When O on N's site next to Ti on Al's site in wurtzite AlN (space group P63mc) (charge 0, spin 1, about Cs symmetry, nucleus: Al with 3 N at 1.85 to 1.88 Å and 1 O at 1.86 Å, 3.18 Å from the atom with the most spin, mean of 2 alike) is calculated with r2SCAN on HSE06 geometries, the e²qQ/h of ²⁷Al is 9.25 MHz and the site spin magnetisation (Voronoi-cell integration) is 0.007 electrons.